DFT results

The reaction SiHCl3(g) → SiCl3* + H* (dissociative adsorption) at the two atoms of one dimer (bare Si and bare Si) on otherwise H-covered Si(001)-2×1 (2.36 nm² cell) was studied in r2SCAN+rVV10, where its length of the new Si-Si bond in the product equals 2.34 Å and its length of the new H-Si bond in the product equals 1.49 Å. Within r2SCAN+rVV10, the reaction SiH4(g) → SiH3* + H* (dissociative adsorption; SiH3 goes to the Si atom and H to the C atom) at an atom of a step's edge and the lower terrace's nearest (bare Si and bare C) on otherwise H-covered 4H-SiC(000-1) with bilayer steps (2.62 nm² cell) is found to have a length of the new Si-Si bond in the product of 2.38 Å and a length of the new H-C bond in the product of 1.10 Å.